Simulation summary

[DFT-PBE] ordered Na₀.₅Li₀.₅Pt₂ in F4̄3m, lead dopant on a sodium site (PbNa), substitution level 1/4: lattice parameter along the a axis = 7.540 Å, mean distance between the dopant and its 16 nearest neighbours = 3.196 Å, volume change per atom = 1.188 %
[RPBE] ordered WSe₁.₅S₀.₅ in Cm, two-dimensional (2D) nanosheet, 2 monolayers (remark: doubtful): ionization potential (IP) = 5.2 eV
[PET-MAD-S 1.6 (machine-learned potential)] Al₂InGa₃P₆ in Cm: arithmetic mean of the Voigt and Reuss shear moduli = 43.37 GPa, Hill Young's modulus EH = 109.1 GPa, highest phonon frequency at q = 0 for the cell used in the calculation = 480.6 cm⁻¹, mixing energy relative to InGaP₂ and AlGaP₂ in the Cm structure = -2.402 meV atom⁻¹, Poisson's ratio (Voigt–Reuss–Hill average) = 0.258, Vickers hardness (empirical model) = 6.548 GPa
[SevenNet-l3i5 (machine-learned potential)] rock-salt HfN(001) slab, film 9.0 angstroms in thickness: surface energy per unit area = 1.3 J/m2
[DFT-PBEsol] LaSi₂NbO₈(100) slab in I4̄m2, film 6.9 angstroms in thickness: ⟨dNN⟩ = 1.738 Å, film thickness (nucleus to nucleus) = 5.996 Å, closest atom–atom distance = 1.590 Å
[DFT-PBE] ordered In₀.₅Ga₀.₅P₀.₅As₀.₅ in Cm, silicon dopant on a phosphorus site (SiP) (next to 3 Ga and 1 In), substitution level 1/8: substitution energy = 1.3 eV
[DFT (LDA)] NiZnAl₄(100) slab in I422, film 9.1 angstroms in thickness (remark: doubtful: it includes the strain energy of another functional's geometry): surface energy per unit area = 1.3 J/m2
[DFT (LDA)] Ta2O5 in C2/m, (001) surface, 13.8 Å film: ionization potential (IP) = 6.7 eV
[DFT-r2SCAN] Ga₂AlSb₃(100) slab in I4̄m2, film 4.4 angstroms in thickness: ⟨dNN⟩ = 2.609 Å, film thickness (nucleus to nucleus) = 2.806 Å, closest atom–atom distance = 2.602 Å
[DFT (LDA)] TiSiC2 in P3m1, Bi substituting for Si (site 1 of 3), 16.7% Bi (remark: doubtful): M_tot per cell = 0.001 μ_B, highest spin moment of any atom = 0.000 μ_B
[DFT-PBE] AgSnSe₂(112̄0) slab in R3̄m, film 4.1 angstroms in thickness: N(E) within ~0.2 eV of EF = 0.644 states/eV per atom
[rev-vdW-DF2] ordered Sn₀.₅Ge₀.₅Se₀.₇₅Te₀.₂₅ in Pm, two-dimensional (2D) nanosheet, 1 monolayer: effective mass of electrons = 0.15 m_0
[DFT-r2SCAN] Al2PAs in R3m, (11-20) surface, 7.9 Å film: calculated electronic band gap = 1.6 eV
[LDA+U] CrOCl in Pmmn, two-dimensional (2D) nanosheet, 2 monolayers: magnetic moment = 1.0 Bohr magnetons per atom
[PET-OMat-S (machine-learned potential)] CeRu₂Si₂(100) slab in I4/mmm, film 8.3 angstroms in thickness: surface energy per unit area = 2.0 J/m2
[DFT-PBEsol] Pt2Mo-type VNi₂(010) slab in Immm, film 5.3 angstroms in thickness: ⟨dNN⟩ = 2.459 Å, film thickness (nucleus to nucleus) = 3.486 Å, closest atom–atom distance = 2.440 Å